DFT results

amorphous Ta₂O₅ surface with OH at an areal density of 4.7 nm⁻², Si atom (in Cl3Si; bonded to 3 Cl, and to O of the surface) of reacted SiCl4 (split into Cl3Si (on O) and Cl (with no bond to the surface)), coverage 0.79 per nm²
functional: HSE06 ΔSCF on r2SCAN+rVV10 geometries
remark: not checked against measurements; one small patch, and a learned potential made the glass; the surface is metastable, as it has a lower form; other products may be lower
Si 2p3/2 core-level shift with respect to Si bound to 4 Cl atoms in gaseous SiCl₄: -2.64 eV